{"formula": "gaseous CF2=C=CF2", "case": "name: tetrafluoroallene", "xc": "ωB97M-V//ωB97X-D3(BJ)", "C 2p character of the orbital vacated on vertical ionization [%]": 71, "F 2p character of the orbital vacated on vertical ionization [%]": 23, "fraction of the orbital vacated by vertical ionization not spanned by the occupied free-atom shells [%]": 6, "RMS radius of the orbital vacated by vertical ionization [angstrom]": 1.5}
{"formula": "gaseous GaMe3(NCMe)", "case": "name: (acetonitrile)trimethylgallium", "xc": "ωB97M-V//ωB97X-D3(BJ)", "C 2p character of the orbital vacated on vertical ionization [%]": 76, "Ga 4p character of the orbital vacated on vertical ionization [%]": 10, "H 1s character of the orbital vacated on vertical ionization [%]": 7, "C 2s character of the orbital vacated on vertical ionization [%]": 5, "RMS radius of the orbital vacated by vertical ionization [angstrom]": 1.9}
{"formula": "gaseous AlMe2Ph", "case": "name: dimethyl(phenyl)aluminium", "xc": "ωB97M-V//ωB97X-D3(BJ)", "C 2p character of the orbital vacated on vertical ionization [%]": 97, "RMS radius of the orbital vacated by vertical ionization [angstrom]": 1.8}
{"formula": "gaseous ZrEt4", "case": "name: tetraethylzirconium", "xc": "ωB97M-V//ωB97X-D3(BJ)", "C 2p character of the orbital vacated on vertical ionization [%]": 63, "Zr 4d character of the orbital vacated on vertical ionization [%]": 19, "H 1s character of the orbital vacated on vertical ionization [%]": 10, "RMS radius of the orbital vacated by vertical ionization [angstrom]": 1.6}
{"formula": "gaseous PdCpF", "case": "name: (cyclopentadienyl)fluoropalladium", "xc": "ωB97M-V//ωB97X-D3(BJ)", "remark": "a ground state's spin is unsure", "C 2p character of the orbital vacated on vertical ionization [%]": 51, "Pd 4d character of the orbital vacated on vertical ionization [%]": 36, "F 2p character of the orbital vacated on vertical ionization [%]": 8, "RMS radius of the orbital vacated by vertical ionization [angstrom]": 1.9}
{"formula": "gaseous Ir(EtCp)(C2H4)", "case": "name: (ethylcyclopentadienyl)(ethylene)iridium", "xc": "ωB97M-V//ωB97X-D3(BJ)", "C 2p character of the orbital vacated on vertical ionization [%]": 49, "Ir 5d character of the orbital vacated on vertical ionization [%]": 46, "RMS radius of the orbital vacated by vertical ionization [angstrom]": 1.9}
{"formula": "gaseous ZnMe2(NHMe2)", "case": "name: (dimethylamine)dimethylzinc", "xc": "ωB97M-V//ωB97X-D3(BJ)", "C 2p character of the orbital vacated on vertical ionization [%]": 85, "C 2s character of the orbital vacated on vertical ionization [%]": 7, "fraction of the orbital vacated by vertical ionization not spanned by the occupied free-atom shells [%]": 5, "RMS radius of the orbital vacated by vertical ionization [angstrom]": 2.0}
{"formula": "gaseous CS", "case": "name: carbon monosulfide", "xc": "ωB97M-V//ωB97X-D3(BJ)", "C 2p character of the orbital vacated on vertical ionization [%]": 48, "C 2s character of the orbital vacated on vertical ionization [%]": 35, "S 3p character of the orbital vacated on vertical ionization [%]": 11, "fraction of the orbital vacated by vertical ionization not spanned by the occupied free-atom shells [%]": 5, "RMS radius of the orbital vacated by vertical ionization [angstrom]": 1.2}
{"formula": "gaseous HC3N", "case": "name: cyanoacetylene", "xc": "ωB97M-V//ωB97X-D3(BJ)", "C 2p character of the orbital vacated on vertical ionization [%]": 71, "N 2p character of the orbital vacated on vertical ionization [%]": 26, "RMS radius of the orbital vacated by vertical ionization [angstrom]": 1.8}
{"formula": "gaseous Ti(C5Me5)(OMe)3", "case": "name: trimethoxo(pentamethylcyclopentadienyl)titanium", "xc": "ωB97M-V//ωB97X-D3(BJ)", "C 2p character of the orbital vacated on vertical ionization [%]": 72, "Ti 3d character of the orbital vacated on vertical ionization [%]": 10, "H 1s character of the orbital vacated on vertical ionization [%]": 9, "O 2p character of the orbital vacated on vertical ionization [%]": 8, "RMS radius of the orbital vacated by vertical ionization [angstrom]": 2.1}
{"formula": "gaseous RhCp", "case": "name: (cyclopentadienyl)rhodium", "xc": "ωB97M-V//ωB97X-D3(BJ)", "C 2p character of the orbital vacated on vertical ionization [%]": 50, "Rh 4d character of the orbital vacated on vertical ionization [%]": 48, "RMS radius of the orbital vacated by vertical ionization [angstrom]": 1.8}
{"formula": "gaseous furan", "xc": "ωB97M-V//ωB97X-D3(BJ)", "C 2p character of the orbital vacated on vertical ionization [%]": 99, "RMS radius of the orbital vacated by vertical ionization [angstrom]": 1.6}